Computed values

Compound & Symmetry & Case & Functional & Surface energy [J/m²] \\
\hline
trigonal Ga$_3$As$_2$Sb & P3m1, #156 & (11-20) facet, 4.2 Å film & PBE & 0.38 \\
rhombohedral ZrHfCN & R3m, #160 & (11-20) facet, 4.9 Å film & PBEsol & 3.52 \\
monoclinic PtIrGeSi & P2$_1$/m, #11 & (010) facet, 5.4 Å film & CHGNet 0.3.0 (machine-learned potential) & 0.87 \\
TaW2CN2 & Amm2 & (010) surface, 17.6 Å film & PBE & 2.38 \\